Computed values

DFT-PBEsol run on rutile TiO2 (P42/mnm), (100) surface, 9.2 Å film finished: specific surface energy = 0.8 J/m2; vs experiment: TiO2 (rutile, P42/mnm): mean surface energy = 2.2 J/m² (surface enthalpy)
DFT-PBEsol run on ordered Ge0.5Si0.5O2 (No. 82), Sb substituting for Ge, on 1 of 5 sublattice sites finished: unit cell dimension c = 7.250 angstrom, mean distance between the dopant and its 4 nearest neighbours = 1.981 angstrom, change in average atomic volume = 2.196 %